| Crystal | Symmetry | System | Theory | Remark | Result |
|---|---|---|---|---|---|
| a-In–Ga–Zn–O with cation ratio In:Ga:Zn = 2:1:1 | - | H atom (neighbours Zn at 1.93 Å (which has 4 O), In at 2.12 Å (5 O), In at 2.19 Å (5 O); nearest O at 2.81 and 2.84 Å) at an O vacancy holding one H (charge +1; as H on metal; the missing O was bonded to 2 In and 2 Zn; nearest metals Zn at 2.0 Å, In at 2.2 Å, In at 2.2 Å, Zn at 2.5 Å and Zn at 3.5 Å) | HSE06 on r2SCAN geometries | such values missed their lab check, which had only other elements; a learned potential made the glass | ²H quadrupole coupling constant C_Q -0.022 MHz; electric field gradient asymmetry parameter 0.57 |
| CaPdSn₂ | Cmcm | geometry optimized at the r²SCAN level, axis convention a < c < b | r2SCAN + Boltzmann transport with a constant relaxation time | this method missed its lab check on Hall coefficients for a constant mean free path; a component's sign depends on the scattering that is assumed | ordinary Hall coefficient R_0 at 295 K in a weak field parallel to a (negative for electron-like carriers) 1.93 ×10⁻¹⁰ m³/C; 295 K ordinary Hall coeff. (low field, B along b, − for electrons, + for holes) 3.72 ×10⁻¹⁰ m³/C; low-field ordinary R_H (295 K, H ∥ c) 4.69 ×10⁻¹⁰ m³/C; ordinary ⟨R_H⟩ (295 K, B → 0, orientation average) 3.44 ×10⁻¹⁰ m³/C |
| amorphous HfO₂ surface with an initial OH density of 6.7 nm⁻², after uptake of 0.8 HCl nm⁻² | - | removal of one surface atom as H2O(g), surface area of 1.20 nm² per cell | rev-vdW-DF2//r2SCAN+rVV10 | not checked against measurements; a rebuilt layer, which a real surface needn't reach; an upper bound; one patch of a glass that a learned potential made | removal energy at the easiest site found, with any ligands taken from the surface 1.43 eV |
| tetragonal (P42/nmc) HfO2 with Sc on 12.5% of the cation sites and compensating vacancies on 3.12% of the O sites | - | clamped to the polar phase's (001) plane at +2% biaxial strain, in its own lowest orientation, one quasi-random Hf28Sc4O62 cell | DFT (LDA) | not checked against measurements; the tetragonal cell is distorted, and is tetragonal only on average | shortest cell edge in the pseudocubic setting 4.980 angstrom; b_pc (a_pc ≤ b_pc ≤ c_pc) 5.086 angstrom; largest of the three pseudocubic cell lengths 5.257 angstrom |
| a vacancy of Ta in amorphous Ta40W35Si25 | - | mean over sites | RPBE on r2SCAN geometries | not checked against measurements; a learned potential made the glass; only 2 sites gave a value; sites were chosen for an easy hop of the host's atom | migration barrier for a neighbouring Ta atom jumping into the vacancy 0.83 eV |
| MoCl₄* on Si-terminated Mo₃Si(110) | - | - | r2SCAN+rVV10//rev-vdW-DF2 | the same calculation in rev-vdW-DF2 missed its lab check on binding energies | harmonic-oscillator adsorption free energy at 10 Pa, 200 °C -1.50 eV; harmonic-oscillator adsorption free energy at 10 Pa, 300 °C -1.20 eV; harmonic-oscillator adsorption free energy at 10 Pa, 400 °C -0.91 eV |
| 2×1-reconstructed Si(100) slab with both atoms of every dimer singly Cl-terminated | - | C atom (in C2H6N; bonded to 3 H and N; one of 4 alike) of reacted Sn(NMe2)4 (split into C4H12Cl2N2Sn (with Cl2 from the slab, with no bond to the surface) and 2 × C2H6N (on Si)), 0.85 nm⁻² coverage | r2SCAN on r2SCAN+rVV10 geometries | other products may be lower | ground-state q_Bader(C) 0.43 e; net Bader charge of the core-ionized carbon atom, core-hole charge included -0.77 e; gain in QTAIM electron population of the adsorbate due to the core hole (exaggerates the charge transfer) 0.20; peak-to-peak variation of the initial-state carbon 1s shift among like atoms 0.44 eV |
| N_O in low-density a-InGaZnO₄ (5.24 g/cm³) | - | host O site (original neighbors: Ga 1.82 Å, Zn 1.90 Å, In 2.11 Å), Fermi level: CBM, references: 1/2 N₂, 1/2 O₂ | DFT-r2SCAN | a learned potential made the glass; not checked against measurements, and a related check on crystals missed; one site in one model | formation energy in charge state +1 5.99 eV |